DFT results

Formula; Symmetry; Method; Remark; Formation enthalpy [eV atom⁻¹]
triclinic Cd₂HgSSe₂; P1, #1; r²SCAN; -; -0.6
MgCd4Se2Te3; I-4m2; PBEsol; -; -0.6
tetragonal InGa₂P₂As; I4̄m2, #119; PBEsol; -; -0.3
rhombohedral HfTeH₂; R3m, #160; mBEEF; -; -0.5
PbSbO2Br; Cmcm; PBEsol; -; -1.3
cubic LaYInAl intermetallic; F4̄3m, #216; RPA@r2SCAN; -; -0.5
orthorhombic calcium cadmium oxide (Ca₂CdO₃); Immm, #71; SCAN; doubtful: it includes the strain energy of another functional's geometry; -2.6
orthorhombic ordered Mg₀.₅Cd₀.₅Se₀.₂₅S₀.₇₅; Pmm2, #25; LDA; -; -1.0
ZrNb2Si2C5; P3m1; LDA; doubtful: it includes the strain energy of another functional's geometry; 0.0
tetragonal V₅RhZn₂ intermetallic; P4̄m2, #115; SOGGA; doubtful: it includes the strain energy of another functional's geometry; -0.1
Ta3Rh5; Amm2; r2SCAN+SOC; -; -0.5
tetragonal barium lead fluoride (BaPbF₄); P4/mmm, #123; SevenNet-l3i5 (machine-learned potential); -; -3.2